Calculated properties

compound & space group & functional & DOS(EF) [per eV per atom] \\
\hline
Nb4Co2C & Fd-3m & r²SCAN & 0.72 \\